DFT results

[HSE06] LiTiSCl3 in P-31m, no. 162, carriers: electrons (remark: or more): electron mass in HSE06, in the heaviest direction = 50 mₑ